compound, space group, case, method, energy of formation [eV]
ScGaAlInO₆, "R3, #146", "Al_Sc⁰ center, 40 atoms per supercell, pure elements as reference", r²SCAN+rVV10, 1.81